DFT results

PBEsol run on Sr₂Mg₃O₅ in Immm, #71 finished: m_e* = 0.40 m0
MS0 run on AgAl₃As₂Se₂ in P-4m2, #115 finished: m_e* = 0.17 m0
SOGGA run on ordered Mg₀.₇₅Cd₀.₂₅O in P4/nmm, #129 finished: m_e* = 0.29 m0
r2SCAN run on MgLi₂SiTe₄ in I-42m, #121 finished: m_e* = 0.39 m0
PBEsol run on GaAl₂As₃ in Cmc2₁, #36 finished: m_e* = 0.18 m0
PBEsol run on Li3Lu2ScS6 in P-31m finished: m_e* = 0.55 m0
optPBE-vdW run on MgZnGe₂P₄ in I-4, #82 (remark: doubtful) finished: m_e* = 0.22 m0
r2SCAN run on CdHgSeTe in P-6m2, #187 finished: m_e* = 0.15 m0